First-principles data

Compound	System	Method	Remark	Axial ¹⁰⁵Pd hyperfine coupling b (A∥ = a + 2b) [MHz]
corundum (Al2O3)	palladium dopant on an aluminum site, charge -1, spin 1, about C3 symmetry, nucleus: Pd with 6 O at 2.07 to 2.18 Å, part of the defect and with the most spin	DD-PBE0 on HSE06 geometries	transition-metal guests' couplings missed their lab check; the orbital term is left out, and may be large	2.43